First-principles data

InGaZnO4 quenched into the amorphous state at 270 K ps⁻¹, O atom (bonded to 2 In and 1 Zn; 3.75 Å from the defect) at interstitial H (charge -1; as a hydroxyl; nearest metals In at 2.6 Å, In at 2.7 Å, Ga at 2.8 Å, In at 2.8 Å and In at 3.0 Å); r²SCAN (remark: such values missed their lab check; a learned potential made the glass; metals trap two of the electrons, and in HSE06 such forms are almost never as stable as charge +1; includes a lasting rearrangement of the glass); electric quadrupole coupling constant C_Q of the O-17 nucleus: 4.54 MHz; quadrupolar asymmetry: 0.58